scalar-relativistic ωB97M-V run on isolated neutral B–N atom pair, lowest electronic state found, head-on collision, by centre-of-mass energy (remark: not checked against measurements) finished: minimum approach distance at an energy of 1000 eV = 0.1889 Å, minimum approach distance at an energy of 3000 eV = 0.0970 Å
optB88-vdW//r2SCAN+rVV10 run on amorphous HfO2 surface with an OH density of 6.7 nm⁻², reaction O-H* + Ru(EtCp)(dmpd) → O-Ru(EtCp)* + Hdmpd (Ru(EtCp)(dmpd) = (2,4-dimethylpentadienyl)(ethylcyclopentadienyl)ruthenium), 1.19 nm² cell (remark: not checked against measurements; one patch of a glass that a learned potential made) finished: energy of the adsorbed products relative to the separated reactants = -0.93 eV, energy of the separated products relative to the separated reactants = 0.34 eV, desorption energy E_des of the gas-phase product = 1.27 eV